First-principles data

the reaction CH2CCHCCH* → CH2CCH* + CHC* on Mo(111); harmonic transition-state theory on rev-vdW-DF2 (remark: this method missed its lab check on barriers); log10 of the forward rate constant in s⁻¹ (200 °C) 7.0; log10 of the forward rate constant in s⁻¹ (300 °C) 8.2; log10 of the forward rate constant in s⁻¹ (400 °C) 8.9; log10 of the backward rate constant in s⁻¹ (300 °C, per site at unit coverages) -1.2; log10 of the reaction probability per collision from the gas (300 °C) 0.0
conversion of adsorbed CH2CC and adsorbed oxygen into adsorbed CHCC and adsorbed OH on Ru(10-11); harmonic transition-state theory on r2SCAN+rVV10//rev-vdW-DF2 (remark: the same calculation in rev-vdW-DF2 missed its lab check on barriers); log10 of the forward rate constant in s⁻¹ (200 °C, per site at unit coverages) -3.7; log10 of the forward rate constant in s⁻¹ (300 °C, per site at unit coverages) -0.7; log10 of the forward rate constant in s⁻¹ (400 °C, per site at unit coverages) 1.4; log10 of the backward rate constant in s⁻¹ (300 °C, per site at unit coverages) 1.1